{"formula": "GaAlP2", "sg": "Cm", "xc": "MACE-MPA-0 (machine-learned potential)", "cell volume per atom [Å3/atom]": 21}